Calculated properties

At the hybrid DFT (HSE06) level, Cs2Pd2RbS4Tl in Cm ([001], [010] shear strain component = +2.25%) shows a computed smallest direct gap of 2.339 eV.

According to DFT (LDA), C3Si2Ta in P63mc has a formation energy of 0.00 eV/atom.

At the HSE06+D3(BJ) level, In3GaSe3S in R3m shows a formation energy of -0.62 eV/atom.

According to DFT (PBEsol), B4HfY in Pmmm has a density of states within about 0.2 eV of the Fermi level of 0.203 states/eV per atom, a shear modulus (Hill average) of 203.0 GPa, a Young's modulus (Hill average) of 462.1 GPa, a Drude plasma energy (mean over directions) of 4.933 eV, a resistivity times mean free path, ρλ (mean over directions) of 14.53 10⁻¹⁶ Ω m² and a Poisson's ratio (Hill average) of 0.138.